Formula	Symmetry	Case	expt.	Method	Remark	Result
alpha-Ti	P63/mmc, no. 194	-	bulk modulus = 105.1 GPa (α (hcp))	GFN1-xTB (tight binding)	-	B0 155 GPa
TiGeO4	Pmn21, no. 31	with the lattice vectors of SnGeO4	-	DFT-PBE	-	hole effective mass (harmonic mean over directions) 1.708 m0
NaBaZrBiO6	F-43m	+2.4% biaxial strain in the (001) plane, other dimensions held	-	DFT-PBE	doubtful	hole effective mass (harmonic mean over directions) 1.540 m0
MnOBr	-	ultrathin sheet	-	DFT-HSE06	-	largest on-site spin moment 3.961 μ_B
TlGeI3	R3m, no. 160	+1.6% axial strain in the [0001] direction	-	HSE06@PBE	-	computed minimum direct energy gap 1.404 eV
CdPbSSe	R3m, no. 160	biaxially strained by -2% in the (10-10) plane	-	DFT-PBEsol	-	atomic volume 23.4 Å³ per atom
KCo4F13	I-4	-	-	PBE+U	-	atomic volume 12.3 Å³ per atom
MgZn5O6	P3m1, no. 156	uniaxial ε_[1-100] = +2%, ε⊥ = 0	-	HSE06@PBE	-	computed minimum direct energy gap 2.742 eV
RuWO5	Amm2, no. 38	shear strain of +2.25% between the [010] and [001] directions	-	DFT-PBEsol	-	mean nearest-neighbour (NN) spacing 1.879 Å; shortest Ru–X distance (X in the first shell) 1.869 Å; d_max from Ru to its first coordination shell 2.102 Å
Zr3Ti2N5	C2/m	-4.5% biaxial strain in the (100) plane, other dimensions held	-	SevenNet-0 (machine-learned potential)	-	strain energy 116.7 meV/atom; mean in-plane stress σ∥ (positive = tensile) -41.81 GPa
Bi4PO4Cl	C2/m	-	-	DFT-PBE	-	formation energy per atom -0.90 eV/atom
In3Ga2P3As2	Imm2, no. 44	biaxially strained by +1% in the (001) plane	-	DFT-PBEsol	-	atomic volume 24.5 Å³ per atom
MnAs2O6	P-31m, no. 162	-	-	DFT-PBE	-	B0 135 GPa
Hg2Zn2S3Se	Pm, no. 6	-	-	DFT-PBE	-	mean bond length between the Hg site and its 4 nearest neighbours 2.595 Å
Al3PAsSb	Cm, no. 8	-	-	DFT-PBE	doubtful: it includes the strain energy of another functional's geometry	formation energy per atom -0.40 eV/atom
PbSnPF	Amm2, no. 38	under 1 GPa	-	DFT-r2SCAN	-	density of states within about 0.2 eV of the Fermi energy 0.199 states/eV per atom; avg. Fermi velocity vF 5.572 10⁵ m/s